First-principles data

formula & space group & case & method & remark & result \\
\hline
Pd3S & Cmcm & Sb incorporated on the Pd sublattice (SbPd) (10-fold site), with 4.17% antimony & PBEsol & - & electronic density of states near the Fermi level (within about 0.4 eV) 0.540 states/eV per atom \\
nickel germanide(0 0 1) surface & P4/nmm & 19.2-Å-thick slab & r2SCAN+rVV10 & doubtful & electronic density of states near the Fermi level (within about 0.2 eV) 0.467 states/eV per atom \\